Simulation summary

beta-cobalt monoaluminide, W substitutional on Al, sublattice concentration 1/16 by r2SCAN+rVV10 -> density of states within about 0.4 eV of the Fermi energy 0.416 states/eV per atom, spin polarisation near the Fermi level 52.16 %, total spin magnetic moment of the cell 5.446 μ_B, highest spin moment of any atom 0.536 μ_B
Co4Ag5Cu3 (P3m1), Fe substituting for Co (next to 9 Co and 3 Cu), 25% Fe by optB88-vdW -> density of states within about 0.4 eV of the Fermi energy 0.723 states/eV per atom, spin polarisation near the Fermi level -53.55 %, total spin magnetic moment of the cell 7.308 μ_B, highest spin moment of any atom 2.497 μ_B
Zr2Pt3Se10 (P-3m1), neutral Se-on-Pt antisite (site 2 of 2), 45-atom cell by HSE12s -> density of states within about 0.4 eV of the Fermi energy 0.098 states/eV per atom
trigonal dititanium trisulfide (Ti2S3) (P-31c), neutral Ti vacancy defect (site 1 of 3), 40-atom supercell by GFN1-xTB (tight binding) -> density of states within about 0.4 eV of the Fermi energy 2.291 states/eV per atom
Pt2S3 (R-3m), Rh substituting for Pt (3-fold site), 1 in 12 by r2SCAN+rVV10+SOC -> density of states within about 0.4 eV of the Fermi energy 0.235 states/eV per atom
orthorhombic Ta1 Ti1 W4 (Cmmm) by PBEsol -> density of states within about 0.4 eV of the Fermi energy 0.696 states/eV per atom
TiRuAgAl (I-4m2), neutral Ru-on-Ag antisite, 36-atom cell by HSE06 -> density of states within about 0.4 eV of the Fermi energy 0.347 states/eV per atom
cubic Cu3 O4 Sr1 (Pm-3n), neutral O vacancy defect, 32-atom supercell by vdW-DF-cx -> density of states within about 0.4 eV of the Fermi energy 0.416 states/eV per atom
orthorhombic Ca2 Ir1 Pt3 Si4 (C222) by vdW-DF-C09 -> density of states within about 0.4 eV of the Fermi energy 0.364 states/eV per atom
A15 niobium stannide (Pm-3n), La substitutional on Nb, sublattice concentration 1/24 by r²SCAN -> density of states within about 0.4 eV of the Fermi energy 1.026 states/eV per atom
A15 V3Ir (Pm-3n), Ge substitutional on Ir, sublattice concentration 1/8 by PBEsol -> density of states within about 0.4 eV of the Fermi energy 0.849 states/eV per atom
orthorhombic Al1 Co3 Nb1 Ni3 (Amm2) by r2SCAN+rVV10 -> density of states within about 0.4 eV of the Fermi energy 0.700 states/eV per atom, spin polarisation near the Fermi level -44.23 %, highest spin moment of any atom 1.422 μ_B